Calculations on Cu on Ti's site in anatase TiO2 (I41/amd) (charge 0, spin 3/2, about C2v symmetry, nucleus: Cu with 6 O at 1.96 to 2.02 Å, part of the defect and with the most spin) with HSE06 (remark: not checked against measurements; a lower, rearranged state exists) yield a ⁶³Cu NQCC (eQV_zz/h) of -12.7 MHz and an EFG asymmetry parameter η of 0.21.